W3MoSe8 (P-6m2), I substituting for Se (site 2 of 4), 1 in 32; r2SCAN meta-GGA (remark: doubtful: it includes the strain energy of another functional's geometry); energy of substitution 2.20 eV
VTi₂N₃ (No. 139), cobalt replacing vanadium (Co_V), 1/5 substitution; DFT (PBEsol); energy of substitution 3.05 eV